PBE0-D3(BJ)/SMD//B3LYP-D4 gives Ge-H scission in the SiGe cluster model GeH(SiH3)2-H by HF in the presence of H3O⁺ in water (1 M pre-complexed etchant, +3 explicit H2O, direct reaction, no adduct formed) (remark: this method missed its lab check) a Gibbs free energy of the reactant complex relative to the separated reactants at 25 °C of 33.1 kJ mol⁻¹, a ΔG‡ vs. separated reactants (Ge–F formation, Ge–H cleavage, 3 H transfers, 25 °C) of 134.9 kJ mol⁻¹ and a ΔG of the product complex vs. separated reactants (25 °C) of 28.5 kJ mol⁻¹.
PBE0-D3(BJ)/SMD//B3LYP-D4 predicts that the aqueous oxidation of the Si-H bond of Si-H at a corner of a ten-atom cage cut from silicon and capped with H, as on a (111) face (a cluster model of silicon) by H2O2 with HF (3 further explicit waters, etchant at 1 mol/L, its parts already together, one-step oxidation) (remark: this method missed its lab check) has a Gibbs free energy of the reactant complex relative to the separated reactants at 25 °C of 27.9 kJ mol⁻¹, a ΔG‡ vs separated reactants (Si–O and H–O formation, Si–H and O–O cleavage, transfer of 4 H, 25 °C) of 131.4 kJ mol⁻¹ and a ΔG of the product complex vs. separated reactants (25 °C) of -384.1 kJ mol⁻¹.
PBE0-D3(BJ)/SMD//B3LYP-D4 predicts that the H3PO4-induced splitting of the Si–N bond in a water-solvated silicon nitride cluster (Si(NH2)2(OH)-NHSiH3) (1 M etchant, 6 more waters treated explicitly, associative channel) (remark: this method missed its lab check) has a Gibbs free energy of the reactant complex relative to the separated reactants at 25 °C of -21.5 kJ mol⁻¹, a G_rel of the 1st TS (forming Si–O bond, 25 °C, zero at separated reactants) of 12.7 kJ mol⁻¹, a G_rel of the 1st intermediate (adduct, T = 25 °C, referenced to separated reactants) of -30.5 kJ mol⁻¹, a Gibbs free energy change from the isolated reactants to the second transition state (involving 2 H transfers) at 25 °C of -15.7 kJ mol⁻¹, a relative Gibbs energy of the adduct INT2 (25 °C, separated reactants as zero) of -59.2 kJ mol⁻¹ and a relative Gibbs energy of the third transition state (Si-O bond formation, 25 °C, separated reactants = 0) of -11.0 kJ mol⁻¹.
PBE0-D3(BJ)/SMD//B3LYP-D4 gives the H2F3⁻ pathway for Si–O cleavage of the SiO_xN_y model cluster Si(NH2)3-OSiH3 in water (1 M etchant, 3 more waters treated explicitly, associative channel) (remark: this method missed its lab check) a Gibbs free energy of the reactant complex relative to the separated reactants at 25 °C of -0.3 kJ mol⁻¹, an activation free energy ΔG‡ from the isolated reactants to TS1 at 25 °C (H transfer with formation of the Si-F bond) of 24.2 kJ mol⁻¹, a G_rel of the 1st intermediate (adduct, T = 25 °C, referenced to separated reactants) of -38.8 kJ mol⁻¹, a Gibbs free energy change from the isolated reactants to the second transition state (involving 2 H transfers) at 25 °C of -19.2 kJ mol⁻¹, a relative Gibbs energy of the adduct INT2 (25 °C, separated reactants as zero) of -45.9 kJ mol⁻¹ and a Gibbs free energy change from the separate reactants to transition state 3 (forming the Si–O bond and transferring H) at 25 °C of 1.2 kJ mol⁻¹.
ωB97M-V/C-PCM//B3LYP-D4 predicts that the reaction in which HF2⁻, accompanied by NH4⁺, splits the Si–N bond of the silicon nitride model fragment Si(OH)2F-NHSiH3 in an aqueous medium (3 additional explicit water molecules, 1 M preassociated etchant, associative pathway) (remark: this method missed its lab check) has a Gibbs free energy of the reactant complex relative to the separated reactants at 25 °C of 18.6 kJ mol⁻¹, a G_rel of the 1st TS (forming Si–F bond, 25 °C, zero at separated reactants) of 51.4 kJ mol⁻¹, a G_rel of the 1st intermediate (adduct, T = 25 °C, referenced to separated reactants) of 17.9 kJ mol⁻¹, a G(TS2) − G(separated reactants) for H transfer at 25 °C of 30.5 kJ mol⁻¹, a relative Gibbs energy of the adduct INT2 (25 °C, separated reactants as zero) of -0.1 kJ mol⁻¹ and a TS3 free energy vs. free reactants (Si-N bond rupture, 25 °C) of 7.9 kJ mol⁻¹.
LC-ωPBE-D3(BJ)/SMD//B3LYP-D4 predicts that the aqueous cleavage of the Si-C bond of SiH-CH2 at a corner of the cage Si4(CH2)6, whose other corners bear H (a cluster model of SiC) by F⁻ (1 M etchant, 3 more waters treated explicitly, associative channel) (remark: this method missed its lab check) has a Gibbs free energy of the reactant complex relative to the separated reactants at 25 °C of 35.3 kJ mol⁻¹, a G_rel of the 1st TS (forming Si–F bond, 25 °C, zero at separated reactants) of 134.9 kJ mol⁻¹, a free energy of the adduct intermediate relative to the isolated reactants at 25 °C of 128.5 kJ mol⁻¹ and a ΔG of the product complex vs. separated reactants (25 °C) of 30.8 kJ mol⁻¹.
ωB97M-V/C-PCM//B3LYP-D4 predicts that the wet-etch step in which H3PO4 and H3O⁺ in water jointly break the Si-O bond of the SiO2 cluster model Si(OH)2F-OSiH3 (3 additional explicit water molecules, 1 M preassociated etchant, associative pathway) (remark: this method missed its lab check) has a Gibbs free energy of the reactant complex relative to the separated reactants at 25 °C of 21.9 kJ mol⁻¹, a G_rel of the 1st TS (forming Si–O bond, 25 °C, zero at separated reactants) of 61.4 kJ mol⁻¹, a G_rel of the 1st intermediate (adduct, T = 25 °C, referenced to separated reactants) of 38.9 kJ mol⁻¹, a relative Gibbs energy of the adduct INT2 (25 °C, separated reactants as zero) of 79.5 kJ mol⁻¹ and a ΔG of the product complex vs. separated reactants (25 °C) of 48.3 kJ mol⁻¹.
ωB97M-V/C-PCM//B3LYP-D4 gives the aqueous cleavage of the Si-O bond of Si(OH)3-OGe(OH)3 (a cluster model of SiGe's oxide) by HF with H3PO4 (3 further explicit waters, etchant at 1 mol/L, its parts already together, associative path) (remark: this method missed its lab check) a Gibbs free energy of the reactant complex relative to the separated reactants at 25 °C of 25.1 kJ mol⁻¹, an activation free energy ΔG‡ from the isolated reactants to TS1 at 25 °C (H transfer with formation of the Si-F bond) of 75.0 kJ mol⁻¹, a G_rel of the 1st intermediate (adduct, T = 25 °C, referenced to separated reactants) of 39.0 kJ mol⁻¹, a G(TS2) − G(separated reactants) for H transfer at 25 °C of 50.2 kJ mol⁻¹, a relative Gibbs energy of the adduct INT2 (25 °C, separated reactants as zero) of 22.8 kJ mol⁻¹ and a TS3 free energy vs. free reactants (Si-O bond rupture, 25 °C) of 28.0 kJ mol⁻¹.
ωB97M-V/C-PCM//B3LYP-D4 gives the aqueous cleavage of the Si-N bond of SiH(OH)2-NHSiH3 (a cluster model of silicon nitride) by HF with H3O⁺ (3 further explicit waters, etchant at 1 mol/L, its parts already together, associative path) (remark: this method missed its lab check) a Gibbs free energy of the reactant complex relative to the separated reactants at 25 °C of 7.9 kJ mol⁻¹.
r2SCAN-D4/SMD//B3LYP-D4 predicts that Si-Si scission by HF(aq) (Si model cluster: SiF3-SiH2F) (1 M etchant, 3 more waters treated explicitly, associative channel) (remark: this method missed its lab check) has a Gibbs free energy of the reactant complex relative to the separated reactants at 25 °C of 9.3 kJ mol⁻¹, a Gibbs energy of the first transition state relative to the separated reactants (Si-F forms, Si-O forms and H transfer, 25 °C) of 29.7 kJ/mol, a free energy of the adduct intermediate relative to the isolated reactants at 25 °C of 15.5 kJ mol⁻¹, a Gibbs free energy of TS2 (Si–Si cleavage and H transfer) relative to the separated reactants at 25 °C of 81.5 kJ mol⁻¹ and a ΔG of the product complex vs. separated reactants (25 °C) of -122.6 kJ mol⁻¹.
LC-ωPBE-D3(BJ)/SMD//B3LYP-D4 gives OH⁻-induced Si–Si cleavage of Si(SiH3)2(OH)-SiH3 in water (cluster model for Si) (1 M etchant, 2 more waters treated explicitly, associative channel) (remark: this method missed its lab check) a Gibbs free energy of the reactant complex relative to the separated reactants at 25 °C of -27.4 kJ mol⁻¹, an activation free energy ΔG‡ from the isolated reactants to TS1 at 25 °C (H transfer with formation of the Si-O bond) of 31.7 kJ mol⁻¹, a G_rel of the 1st intermediate (adduct, T = 25 °C, referenced to separated reactants) of 18.6 kJ mol⁻¹, a free energy of the Si–Si cleavage transition state TS2 at 25 °C relative to the reactants at infinite separation of 33.3 kJ mol⁻¹, a Gibbs free energy of the second intermediate (bond cleaved, new group on the central atom) relative to the separated reactants at 25 °C of 12.5 kJ mol⁻¹ and a free energy of the H-transfer transition state TS3 relative to the isolated reactants at 25 °C of 12.6 kJ mol⁻¹.
LC-ωPBE-D3(BJ)/SMD//B3LYP-D4 gives the wet-etch step in which aqueous OH⁻ breaks the Ge-O bond of the SiGe oxide model Ge(OH)3-OSiH3 (etchant at 1 mol/L, no additional explicit waters, associative path) (remark: this method missed its lab check; with so few waters the separated reactants lie too high, so the etchant seems too reactive) a Gibbs free energy of the reactant complex relative to the separated reactants at 25 °C of -50.5 kJ mol⁻¹, an activation free energy ΔG‡ from the isolated reactants to TS1 at 25 °C (H transfer with formation of the Ge-O bond) of -5.8 kJ mol⁻¹, a free energy of the adduct intermediate relative to the isolated reactants at 25 °C of -70.5 kJ mol⁻¹, a Gibbs energy of the Ge–O cleavage transition state (TS2) at 25 °C measured from the reactants at infinite separation of -33.1 kJ mol⁻¹ and a ΔG of the product complex vs. separated reactants (25 °C) of -47.1 kJ mol⁻¹.